Simulation summary

* Ir(cyclo[CCH2CH2CHCHCH2CH2CH])(EtCp) adsorbed on Ir(211): optB88-vdW//rev-vdW-DF2 (remark: the same calculation in rev-vdW-DF2 missed its lab check) formation energy, ΔE_form, using solid Ir, CH4 gas and H2 gas as references 10.55 eV